Simulation summary

We ran GGA-PBE on the (112̄0) face of silver aluminum sulfide AgAlS₂ (space group No. 156) (8.7 Å thick film) and found that its ionisation energy is 5.9 eV.

We ran HSE06@PBE on a 2D sheet of CdI2-type MgI₂ (number of layers: 2) and found that its ionisation energy is 7.0 eV.

We ran r²SCAN on the (100) face of Cd₂ZnSSe₂ (space group No. 119) (4.2 Å thick film) and found that its ionisation energy is 5.9 eV.

When the (110) face of B1 PbSe (17.4 Å thick film) is calculated with HSE06@PBE, the ionisation energy is 4.8 eV.

We ran r²SCAN on a 2D sheet of BiSbSe₃ (space group No. 160) (1-layer-thick film) (remark: doubtful) and found that its ionisation energy is 5.8 eV.

We ran HSE06@PBE on the (0001) face of strontium cadmium phosphide SrCd₂P₂ (space group No. 164) (22.0 Å thick film) and found that its ionisation energy is 4.6 eV.

We ran HSE06@PBE on a sheet of SnPtS2Se2 (space group C2/m) (1 layer) and found that its ionisation energy is 5.9 eV.

We ran HSE on a 2D sheet of Hf₃S₅Se and found that its ionisation energy is 6.7 eV.

We ran r²SCAN on the (112̄0) face of AlB₂P₂As (space group No. 156) (8.3 Å thick film) and found that its ionisation energy is 4.9 eV.

When the (11-20) surface of BaAgBi (space group P63/mmc) (9.8 Å film) is calculated with GGA-PBEsol, the ionisation energy is 3.5 eV.

We ran LDA on a 2D sheet of magnesium cadmium chloride MgCdCl₄ (space group No. 13) (number of layers: 2) and found that its ionisation energy is 8.1 eV.

When the (112̄0) face of sodium bismuth sulfide NaBiS₂ (space group No. 166) (8.1 Å thick film) is calculated with HSE, the ionisation energy is 5.2 eV.

When a 2D sheet of Ga₂TeSe (space group No. 160) (number of layers: 4) is calculated with PBEsol+D3 (remark: doubtful), the ionisation energy is 4.2 eV.

We ran GGA-PBEsol on the (110) surface of NbNO (space group I41md) (9.7 Å film) and found that its ionisation energy is 6.3 eV.

When the (112̄0) face of scandium aluminum nitride ScAlN₂ (space group No. 156) (6.7 Å thick film) is calculated with GGA-PBE, the ionisation energy is 4.4 eV.

We ran HSE on S-site As (As_S) in a sheet of tin sulfide SnS₂ (1/24 substitution) (remark: doubtful) and found that its ionisation energy is 6.7 eV.